A 2D slab of CrSbS3 (in-plane εxx = εyy = +2.4%) was studied in HSE03, where its calculated band-gap energy equals 0.00 eV.